(CH3)3CNH2 adsorbed on Mo(110) precovered with 1.1 PhMe per nm², 1.75 nm² cell by rev-vdW-DF2 → minimum adsorbate–surface N–Mo distance 2.33 Å, adsorbate C–C bond length 1.53 Å, d(C–N) in the adsorbate 1.51 Å
elementary step WOCl₄* → WCl₄* + O* on tetragonal WSi₂(112) (Si termination) with CH₃ pre-adsorbed at 4.8 per nm², 1.24 nm² cell by rev-vdW-DF2 → W–O distance in the transition state, breaking bond 2.84 Å, imaginary frequency of the transition state (magnitude, rigid slab) 31 cm^-1, q_Bader(ads) at the TS -1.67 e, zero-point vibrational energy correction to the forward reaction barrier -0.01 eV
Ni3Si (space group Pm-3m), added Cr atom, having taken the site of one Ni, which it pushed off by DFT-r2SCAN → Cr Bader charge 0.87 e, magnetic moment on the Cr atom 2.80 μ_B, Ω_rel 22.6 Å^3, closest Cr-Ni contact 2.50 Å, closest Cr-Si contact 2.58 Å
bare AlN(10-10) surface, reaction NH3(g) → NH2* + H* (dissociative adsorption; NH2 goes to the Al atom and H to the N atom) at two top atoms that face each other across a trough (bare Al and bare N), 1.23 nm² cell by HSE06-D3(BJ)//r2SCAN+rVV10 (remark: not checked against measurements) → ΔE_ads before reaction (negative if bound) -1.96 eV, ΔE_rxn from the separated reactants to the product -2.10 eV
non-crystalline In-Ga oxide of metal composition In:Ga = 1:1, O atom (bonded to 2 In and 1 Ga; 3.79 Å from the defect) at an O vacancy with one H 2.1 Å away (charge -1; as H on metal; the missing O was bonded to 1 In and 2 Ga; the metals nearest to the vacant site are Ga at 1.4 Å, In at 1.7 Å, Ga at 2.5 Å, Ga at 3.4 Å and Ga at 3.4 Å) by DFT-r2SCAN (remark: such values missed their lab check; a learned potential made the glass; the structure isn't a minimum in HSE06; metals trap two of the electrons, and in HSE06 such forms are almost never as stable as charge +1) → oxygen-17 quadrupolar coupling C_Q 4.88 MHz, quadrupolar asymmetry parameter ηQ 0.40
cristobalite-like GeSe2 (space group I-42d), interstitial Ti by G₀W₀@r2SCAN + r2SCAN+rVV10 relaxation energies (remark: a lower state may be missing; less sure for a partly filled d or f shell; a charge may not be stable; not converged with the cell's size; not checked against measurements) → (2-/3-) CTL above the VBM 2.52 eV
[Fe(CN)₂(H₂O)₄]⁺ in aqueous solution, octahedral, doublet, ligand bound by 2 C; ligand, in any protonation state: cyanide by ωB97M-V/SMD//B3LYP-D4 with no outer waters → Fe partial atomic charge (IAO) 1.31 e, average IAO charge per CN ligand -0.56 e, mean IAO charge of the aqua ligands 0.21 e, maximum hydrogen IAO charge 0.457 e, Fe spin population 1.07
unpassivated (110) face of rutile-structured TiO₂, ordered monolayer of the carboxylic acid C13H23F3O2 (R-COOH → RCOO* + H*, R = 12,12,12-trifluorododecyl, H* on a surface anion) by rev-vdW-DF2 (remark: this kind of calculation missed its lab check; sensitive to the slab's thickness; at one density or more, not every molecule is bonded to the surface; at one density or more, protons moved, so the layer isn't quite the equation's product) → grafting density σ with minimum energy per molecule (σ = 2.61, 3.49 or 3.92) 2.61 molecules/nm²
α-quartz SiO₂, zirconium dopant on a silicon site paired with a zirconium dopant on a silicon site, charge +1, spin 1/2, about C1 symmetry, nucleus: Si with 4 O at 1.61 Å, 4.24 Å from the atom with the most spin by DFT-HSE06 (remark: the isotropic part lacks core polarization) → ²⁹Si principal hyperfine coupling constant (smallest in magnitude) -0.38 MHz, ²⁹Si principal hyperfine coupling constant (intermediate in magnitude) -0.59 MHz, ²⁹Si principal hyperfine coupling constant of largest magnitude -1.18 MHz
entrance-channel complex of the gas-phase Hf(OH)₂Cl₂ + H₂O → Hf(OH)₃Cl + HCl protolysis, singlet by ωB97X-D3(BJ) → separation of the hydrogen and chlorine atoms between which the reaction forms a bond 2.62 Å, Mayer bond order (MBO) of the H–Cl bond created during the reaction 0.03
perovskite SrZrO₃ with 1 Mg_Zr and 2 Nb_Zr substitutions in 8 formula units, lowest arrangement found, stress-free, space group P-1 by DD-PBE0 on r2SCAN+rVV10 geometries (remark: not checked against measurements) → calculated VBM–CBM gap 4.86 eV
α-Al₂O₃, lead dopant on an aluminum site, net spin 1 μB at charge 0 and 0 μB at charge -1 by DD-r2SCAN (remark: such barriers missed their lab check, and real ones can be far lower) → classical electron-capture energy barrier from the crossing of the configuration-coordinate curves, initial charge 0 1.82 eV, Marcus barrier for electron capture in charge state 0 2.04 eV
gas-phase oxygen transfer Rh(Me-amd)(CO)2 + N2O → RhO(Me-amd)(CO)2 + N2, Me-amd: N,N'-dimethylacetamidinate by ωB97M-V//ωB97X-D3(BJ) (remark: this method missed its lab check on activation energies; part of the path wasn't followed, so the barrier may be higher; a far lower saddle may exist) → activation enthalpy at 298 K relative to the separated reactants on the singlet surface 175.0 kJ/mol
amorphous Al2O3 on amorphous InGaZnO4, O atom (bonded to 2 Al at 1.77 to 1.79 Å and 1 In at 2.01 Å; bonded to the added In; 0.7 Å into the amorphous Al2O3 from the interface) at In on Al's site (charge 0; 1.4 Å into the amorphous Al2O3 from the interface) in a stack by HSE06 ΔSCF (remark: atoms' shifts narrowly missed their lab check; one small model of the interface; includes a wider rearrangement of the stack; atoms move off their sites) → O 1s core-electron binding energy shift (ΔCEBE), zeroed at the interior average of the amorphous Al₂O₃ film without the defect 0.09 eV
the gas-phase ligand exchange W(CH3)6 + GeH4 → WH(CH3)5 + GeH3CH3 by ωB97M-V//ωB97X-D3(BJ) → Eckart tunneling correction factor for the highest transition state at 100 °C 1, Eckart tunneling correction factor for the highest transition state at 200 °C 1, Eckart tunneling correction factor for the highest transition state at 300 °C 1, Eckart tunneling correction factor for the highest transition state at 400 °C 1
thermal ALD, film: Mo₅Si₃, starting surface: Mo₅Si₃(110), Si-terminated, pulse sequence: MoBr₄, SiHCl₃, H₂, doses: 10 Pa for 2 s then 100 Pa for 10 s then 100 Pa for 10 s, with 5 s purges by a mean-field microkinetic model on RPBE//rev-vdW-DF2 (worse than guessing on published processes) (remark: this model missed its lab check; growth from the precursor alone may be false; some by-products' volatility is assumed; no growth of Mo5Si3; that may be false, as this functional puts deposition too far uphill) → net Mo atom uptake per ALD cycle at 100 °C 0.00 atoms/nm², net Si atom uptake per ALD cycle at 100 °C 0.00 atoms/nm², net Mo atom uptake per ALD cycle at 200 °C 0.00 atoms/nm², net Si atom uptake per ALD cycle at 200 °C 0.00 atoms/nm²